First-principles data

Formula; Symmetry; Case; Theory; Remark; Result; experiment
cristobalite-type BPO₄; -; under biaxial strain of -3% in the (001) plane, other dimensions fixed; PBE+D3(BJ); -; "energy relative to the unstrained cell 7.325 meV/atom; mean in-plane stress, positive in tension -3.821 GPa"; -
NbSiC2; R3m; -; rVV10; -; "density of states within about 0.2 eV of the Fermi level 0.468 states/eV per atom; mean Fermi velocity 3.323 10⁵ m/s"; -
monoclinic Mg₅ZnO₆; C2/m; -; SevenNet-0 (machine-learned potential); -; volume 10 Å³/atom; -
orthorhombic ordered Al₀.₅Ga₀.₅N; Pmc2₁; -; DFT (PBEsol); -; volume 11 Å³/atom; -
AlB3N4; Pmm2; -; GFN1-xTB (tight binding); doubtful: it relaxed to a cell whose proportions differ from the given one's by over 8%; mean electron mass 1.39 m_e; -
trigonal Au₅Pb₂O₆; P3̄1m; -; DFT (PBE); -; density of states within about 0.4 eV of the Fermi level 0.298 states/eV per atom; -
triclinic Si₃GeN₄SeO; P1; (100)-plane biaxial strain: +1.5%; DFT (r2SCAN); -; "lattice constant a 4.863 Å; lattice constant b 5.613 Å; lattice constant c 5.637 Å; density 3.828 g/cm³; mean distance to the nearest neighbour 1.775 Å; shortest distance from Se to its first shell of neighbours 2.246 Å"; -
cubic CdF₂; -; -; DFT-LDA; -; "lowest optical phonon at the zone centre (negative if imaginary) 244.3 cm⁻¹; mean electronic relative permittivity 2.929; long-wavelength refractive index (mean over directions) 1.711; birefringence (extraordinary less ordinary index) 0.000"; electronic permittivity 2.4 (fluorite), refractive index 1.55 (at 589 nm)